First-principles data

We ran DFT (PBEsol) on the (100) Ti4VIr3 surface (I4/mmm) (t_film = 4.3 Å) and found that its surface energy σ is 2.37 J m-2.
We ran r2SCAN meta-GGA on the (100) surface of SrMgPdGe2 (I-4m2) (4.3 Å film) and found that its surface energy σ is 0.92 J m-2.
We ran DFT (PBEsol) on the (001) TiGaAl surface (I41/amd) (t_film = 6.0 Å) and found that its surface energy σ is 1.79 J m-2.
We ran PET-OMat-S (machine-learned potential) on the (11-20) Ti4InC2P surface (P-6m2) (t_film = 4.7 Å) and found that its surface energy σ is 2.13 J m-2.